compound	space group	case	functional	remark	result
LaO3Y	R-3, rhombohedral	-	r2SCAN	-	mean atomic volume 16.0 A^3/atom
Ba2In5SnSr3	P-6m2, hexagonal	neutral Sr vacancy (V_Sr) (14-fold site), vs. pure elements, 33 atoms/cell	PET-OMat-S (machine-learned potential)	-	formation energy E_f 1.17 eV
Ca2P4SnZr	P2/m, monoclinic	-	r2SCAN	-	mean atomic volume 22.0 A^3/atom
Ge4PtSr2Zn3	P-4m2, tetragonal	neutral Ge-on-Zn antisite (Ge_Zn) (5-fold site), 30-atom simulation cell	LDA	-	electronic density of states near the Fermi level (within about 0.4 eV) 0.302 states/eV per atom
GePd8	I4/mmm, tetragonal	neutral Ge-on-Pd antisite (Ge_Pd) (next to 2 Ge and 10 Pd), 27-atom simulation cell	PBEsol	-	electronic density of states near the Fermi level (within about 0.4 eV) 0.878 states/eV per atom
gray Se	-	Mo on a lattice site (Mo_Se), 3.7% Mo-doped	PBEsol+SOC	doubtful: the moment doesn't fit the electron count, so bands are partly filled on this k-mesh	net spin magnetization integrated over the cell 0.996 μB; maximum site-projected spin moment 0.787 μB; largest magnitude of the atomic orbital moment μL 0.003 μB
C5NbSi3W	P3m1, trigonal	-	HSE06	-	electronic density of states near the Fermi level (within about 0.4 eV) 0.222 states/eV per atom
Ag2CsHfRbSe4	P2, monoclinic	neutral Hf vacancy (V_Hf), 36-atom simulation cell	TM	-	net spin magnetization integrated over the cell 0.000 μB; maximum site-projected spin moment 0.233 μB
CaHgBr2	R-3m	-	PBEsol	-	c13 3.36 GPa; c33 8.50 GPa; c44 2.11 GPa; Voigt-Reuss-Hill Poisson ratio ν_VRH 0.262; isotropic aggregate VP 1.711 km/s; transverse elastic wave velocity in the polycrystal 0.972 km/s
Fe9Ni2Pt	P4/mmm, tetragonal	Ag at the Fe position (Ag_Fe) (next to 8 Fe), on 1 of 18 sublattice sites	SOGGA	doubtful: it includes the strain energy of another functional's geometry	substitutional energy 1.23 eV
NiPt(11-20) surface	P3m1, trigonal	film 6.7 angstroms in thickness	HSE06	doubtful: it includes the strain energy of another functional's geometry	surface formation energy 1.90 J m-2
CaPb4S5	Immm	neutral S vacancy (site 1 of 3), 30-atom cell	WC	-	calculated maximum gap around the Fermi energy 0.469 eV; calculated occupied-unoccupied gap 0.469 eV